HSE06 gives the (100) surface of HfTa2Ge2 (P4/mbm) (13.9 Å film) a calculated VBM–CBM gap of 0.00 eV.

HSE06 gives a (001) thin film of InPtSr (about 14 Å thick (on the ordered crystal's own axes), with Cu for the outermost Pt) a calculated VBM–CBM gap of 0.00 eV.

PBEsol predicts that the (110) surface of SiS2 (Pna21) (13.9 Å film) has a calculated VBM–CBM gap of 1.19 eV.

HSE06 predicts that a (10-10) thin film of AlGa2Pd2 (about 11 Å thick (on the ordered crystal's own axes), with Tl for the outermost Ga) has a calculated VBM–CBM gap of 0.00 eV.

HSE06@PBE predicts that MgZnSnO4 (Imma) has a calculated VBM–CBM gap of 3.38 eV.

PBE0@PBE gives zinc blende cadmium selenide(110) (F-43m) (10.8 Å film) a calculated VBM–CBM gap of 2.69 eV. Experimentally, bulk CdSe (sphalerite, F-43m) has a band gap of 1.7 eV (300 K, direct).

PBEsol gives IrCaB(100) (C2/m) (10.4 Å film) a calculated VBM–CBM gap of 0.00 eV.

CAM-B3LYP gives ordered SrBa1.5Ca0.5NSb (Fmmm) a calculated VBM–CBM gap of 3.03 eV.

r2SCAN gives Pd2AgAuZn (Cmcm) a calculated VBM–CBM gap of 0.00 eV.

PBEsol predicts that Mo2VNb (Fm-3m) has a calculated VBM–CBM gap of 0.00 eV.

N12 gives Ba4HfSnRu2O12 (R-3m) a calculated VBM–CBM gap of 0.00 eV.

HSEsol predicts that the (110) surface of V5Cr4Ni (P4/mmm) (8.2 Å film) has a calculated VBM–CBM gap of 0.00 eV.

MS-PBEl predicts that NbZrSi(010) (Pnma) (7.2 Å film) has a calculated VBM–CBM gap of 0.00 eV.

HSE06 predicts that the (11-20) surface of NaCrSe2 (R3m) (9.3 Å film) has a calculated VBM–CBM gap of 0.78 eV.

HSE06 gives AuNaSe2(100) (P21/c) (13.6 Å film) a calculated VBM–CBM gap of 1.71 eV.

PBEsol predicts that Zn2SrGeSi (I4mm) has a calculated VBM–CBM gap of 0.00 eV.

r2SCAN gives InZnZr2(110) (P4/mmm) (8.6 Å film) a calculated VBM–CBM gap of 0.00 eV.

HSE06 predicts that PdSrSi3(100) (I4mm) (4.3 Å film) has a calculated VBM–CBM gap of 0.00 eV.

HSE06 predicts that Al2PtBa2(11-20) (R-3m) (4.3 Å film) has a calculated VBM–CBM gap of 0.00 eV.

HSE06 predicts that SnGe3Pb3C3 (R3m) has a calculated VBM–CBM gap of 0.00 eV.

r2SCAN gives α-sodium monouranate(100) (14.2 Å film) a calculated VBM–CBM gap of 1.86 eV.

HSE06 gives IrNb8(100) (I4/mmm) (19.4 Å film) a calculated VBM–CBM gap of 0.00 eV.

HSE06 predicts that Pt3NiSi4Ge4 (P4/mmm) has a calculated VBM–CBM gap of 0.00 eV.

HISS gives WCr2S2Se4 (Cm) (remark: doubtful: a missing or small moment may come from starting with too little spin, or none) a calculated VBM–CBM gap of 0.69 eV.

r2SCAN predicts that Sr4Ca3 (I4/mmm) has a calculated VBM–CBM gap of 0.00 eV.

HISS predicts that GaTi3(111) (Pm-3m) (11.5 Å film) has a calculated VBM–CBM gap of 0.00 eV.

LDA gives In2Hf6S(111) (Fm-3m) (21.0 Å film) a calculated VBM–CBM gap of 0.00 eV.

HSE06 gives ScK3H4F2 (P-1) a calculated VBM–CBM gap of 4.28 eV.

PBEsol gives Pt3Pb7 (Im-3m) a calculated VBM–CBM gap of 0.00 eV.

HSEsol predicts that Ge6AsNO8F6 (R3) has a calculated VBM–CBM gap of 3.49 eV.

PBEsol predicts that FeHfP(100) (Pnma) (9.3 Å film) has a calculated VBM–CBM gap of 0.00 eV.

HSE06 predicts that BiSb3W2O12 (Cm) has a calculated VBM–CBM gap of 2.38 eV.